| crystal | case | method | remark | result |
|---|---|---|---|---|
| α-cristobalite SiO2(101) with 4.9 single silanols per nm² | band of the O-H stretch of weakly hydrogen-bonded OH bonded to Ga and Si (one mode per cell) at the reacting site after the step O-SiMe3* + GaMe3 → O-GaMe2* + SiMe4 (earlier: SiMe3(NMe2) binds at O-H and loses NMe2 as HNMe2), 1.6 nm² cell | DFT-PBEsol | not checked against measurements; the product may have lower forms; rough, from few k-points | IR band intensity per simulation cell (sum over both field directions parallel to the surface) 1700 km/mol |
| clean Ru(0001) | band of the rock of CH3 bonded to N (mixed with the antisymmetric N-C stretch of CH3 bonded to N; the 3rd highest in wavenumber of 3 such; 2 modes per cell) at the reacting site before the step NMe2* → NMe* + CH3* (earlier: NMe2 is adsorbed alone), 1.0 nm² cell | rev-vdW-DF2 | not checked against measurements | integrated IR absorption intensity per cell, polarised along the surface normal 0.0 km/mol |
| HfO₂(1̄11) (monoclinic, hydroxylated, terminal OH 2.3/nm², bridging OH 2.3/nm²) | band of the O-H stretch of hydrogen-bonded OH bonded to two Hf (the 3rd highest in wavenumber of 3 such; one mode per cell) at the reacting site after the step O-H* + TiCl4 → O-TiCl3* + HCl, 1.3 nm² cell | rev-vdW-DF2 | not checked against measurements; the product may have lower forms | integrated IR absorption intensity per cell, polarised along the surface normal 25 km/mol |
| clean Mo(110) | band of the C-C stretch of CH bonded to two C and Mo (mixed with the bend of CH bonded to two C and two Mo; C-C stretch of CH bonded to two C and two Mo; the 2nd highest in wavenumber of 3 such; one mode per cell) at the reacting site after the step C5H5* → C5H4* + H* (earlier: Cp is adsorbed alone), 1.1 nm² cell | DFT-PBEsol | not checked against measurements; the product may have lower forms | integrated IR absorption intensity per cell, polarised along the surface normal 0.0 km/mol |